When the (111) surface of Er2MgSe4 (Fd-3m) is calculated with r2SCAN, the adsorption energy of whole H2 in r2SCAN is -0.24 eV.

We ran r2SCAN on the La3PBr3(110) surface (I4132) and found that its adsorption energy of whole H2 in r2SCAN is -0.23 eV.

We ran r2SCAN on the NaAlTe2(110) surface (I-42d) and found that its adsorption energy of whole H2 in r2SCAN is -0.07 eV.

When the perovskite YCrO3(121) surface is calculated with r2SCAN, the adsorption energy of whole H2 in r2SCAN is -0.23 eV.

We ran r2SCAN on the (310) surface plane of Dy2O2(SO4) (C2/c) and found that its adsorption energy of whole H2 in r2SCAN is -0.17 eV.

When the Ca2MnAlO5(010) surface (Ima2) is calculated with r2SCAN, the adsorption energy of whole H2 in r2SCAN is -0.16 eV.

When the Ca3Ni2O7(100) surface (Cmc21) is calculated with r2SCAN, the adsorption energy of whole H2 in r2SCAN is -0.09 eV.

When the (11-20) surface of La3Te2S (P-3m1) is calculated with r2SCAN, the adsorption energy of whole H2 in r2SCAN is -0.25 eV.